| compound | system | functional | remark | shortest interfacial N-W bond, adsorbate N to substrate W [Å] | largest Hf-N bond length change, adsorbed minus free molecule [Å] | largest C-H bond length change, adsorbed minus free molecule [Å] | largest C-N bond length change, adsorbed minus free molecule [Å] |
|---|---|---|---|---|---|---|---|
| Hf(NMe2)4 adsorbed on bare WC(0001), ending in W | coverage 1.14 per nm², intact | r2SCAN+rVV10 | at best metastable, as a reacted form is lower in r2SCAN+rVV10 | 2.34 | 0.107 | 0.019 | 0.018 |